First-principles data

| compound | symmetry | system | theory | remark | result |
|---|---|---|---|---|---|
| HfZrO4 | Pc | La on Zr's site next to a vacancy of O, polar orthorhombic phase, Hf and Zr in alternate (001) planes, charge -1, on the O site with 2 Zr at 2.04 to 2.16 Å and 1 Hf at 2.13 Å, atom: O with 2 Hf at 2.09 to 2.21 Å, 1 Zr at 2.17 Å and 1 La at 2.48 Å, 2.5 Å from the defect | PBEsol ΔSCF on r2SCAN geometries | such values missed their lab check | core-level O 1s binding-energy shift (relative to the same site in the perfect crystal) -0.48 eV; core-level O 1s binding-energy shift (relative to the mean over O's sites in the perfect crystal) -0.26 eV |
| surface-hydroxylated (0001) α-Al2O3 (areal density of bridging OH = 15.3 nm⁻²) | - | O atom (in C4H10AlO3; bonded to O and C; accepting an H bond from O) of the adsorbed product of the step O-AlEt2* + O3 → O-AlEt(CH2CH2-OOOH)* (earlier: AlEt3 monomer binds at O-H and loses Et as C2H6), coverage 0.73 × 10¹⁴ cm⁻² | PBEsol ΔSCF on r2SCAN+rVV10 geometries | not checked against measurements; the product may have lower forms; less sure, as electrons probably drifted into a level that the hole pulls down | core-level O 1s binding-energy shift (relative to O bonded to O in gaseous O3) -3.75 eV |
| glassy Ga2O3 | - | O atom (of a hydroxyl; neighbours Ga at 1.88 Å (which has 4 O), Ga at 1.96 Å (5 O); H at 0.982 Å; 0.98 Å from the defect) at interstitial H (charge +1; as a hydroxyl; nearest metals Ga at 2.5 Å, Ga at 2.5 Å, Ga at 2.7 Å, Ga at 2.9 Å and Ga at 3.1 Å) | HSE06 ΔSCF on r2SCAN geometries | a learned potential made the glass; without the cell's charged background, about 0.2 eV higher per unit of positive charge | core-level O 1s binding-energy shift (relative to its element's mean in the defect-free film) 1.61 eV |
| β-Si3N4(0001) surface with 6.0 OH and 6.0 NH groups per nm² | - | O atom (bonded to C and Al; accepting 2 H bonds from O) of intact adsorbed AlMe2(OiPr), coverage 0.67 × 10¹⁴ cm⁻² | HSE06 ΔSCF on r2SCAN+rVV10 geometries | not checked against measurements; the surface is metastable, as it has a lower form | core-level O 1s binding-energy shift (relative to O bonded to C and Al in gaseous AlMe2(OiPr)) -0.09 eV |